Hf3ZrBN3 [Pm-3m, No. 221] was studied in the bands' velocities (r2SCAN, with PBEsol's spin-orbit correction), where its plasma energy in r2SCAN, with any correction for spin-orbit coupling equals 5.59 eV.

Within the bands' velocities (r2SCAN, with PBEsol's spin-orbit correction), Ca2YAu3 [Cmcm] (spin-orbit: if heavy) is found to have a plasma energy in r2SCAN, with any correction for spin-orbit coupling of 3.47 eV.

CrB-type HfAl was studied in the bands' velocities (r2SCAN, with PBEsol's spin-orbit correction), where its plasma energy in r2SCAN, with any correction for spin-orbit coupling equals 4.74 eV.

hP12-tungsten diboride was studied in the bands' velocities (r2SCAN, with PBEsol's spin-orbit correction), where its plasma energy in r2SCAN, with any correction for spin-orbit coupling equals 5.53 eV.

Th5Sc3 [P4/mmm, No. 123] was studied in the bands' velocities (r2SCAN, with PBEsol's spin-orbit correction), where its plasma energy in r2SCAN, with any correction for spin-orbit coupling equals 3.02 eV.

Within the bands' velocities (r2SCAN, with PBEsol's spin-orbit correction), cuprostibite (dicopper antimonide) is found to have a plasma energy in r2SCAN, with any correction for spin-orbit coupling of 6.37 eV.

ReAl [P4/nmm] was studied in the bands' velocities (r2SCAN, with PBEsol's spin-orbit correction), where its plasma energy in r2SCAN, with any correction for spin-orbit coupling equals 1.94 eV.

YPtSn [Pnma] was studied in the bands' velocities (r2SCAN, with PBEsol's spin-orbit correction), where its plasma energy in r2SCAN, with any correction for spin-orbit coupling equals 3.61 eV.

Within the bands' velocities (r2SCAN, with PBEsol's spin-orbit correction), rock salt indium monotelluride is found to have a plasma energy in r2SCAN, with any correction for spin-orbit coupling of 6.57 eV.

Within the bands' velocities (r2SCAN, with PBEsol's spin-orbit correction), ordered Ta0.5Nb2.5C2 [C2/m, No. 12] is found to have a plasma energy in r2SCAN, with any correction for spin-orbit coupling of 3.21 eV.

Within the bands' velocities (r2SCAN, with PBEsol's spin-orbit correction), HfZrSb [Pnma] is found to have a plasma energy in r2SCAN, with any correction for spin-orbit coupling of 2.80 eV.

Within the bands' velocities (r2SCAN, with PBEsol's spin-orbit correction), KHf4S8 [R-3m, No. 166] is found to have a plasma energy in r2SCAN, with any correction for spin-orbit coupling of 2.14 eV.